DFT results

| Crystal | System | Method | Remark | Result |
|---|---|---|---|---|
| Si-doped polar orthorhombic Hf₀.₅Zr₀.₅O₂ (Pca2₁) with Si on 6.25% of cation sites | stress-free, one quasi-random Hf15Zr15Si2O64 cell, uniform polarization reversal with oxygen crossing the cation planes, through Pbcm | r²SCAN | not checked against measurements | ferroelectric switching barrier 195.0 meV per formula unit; total energy change on polarization reversal with the dopant configuration frozen 2.1 meV per formula unit; half of the polarisation reversal 2P_s along the c-axis 83.1 μC cm⁻² |
| cation-codoped polar orthorhombic Hf₀.₅Zr₀.₅O₂ containing La (12.5% of cation sites) and Ta (12.5% of cation sites) | stress-free, one quasi-random Hf12Zr12La4Ta4O64 cell, uniform polarization reversal with oxygen crossing the cation planes, through Pbcm | HSE06 on r2SCAN+rVV10 geometries | not checked against measurements; the polar phase is strongly distorted | ferroelectric switching barrier 162.7 meV per formula unit |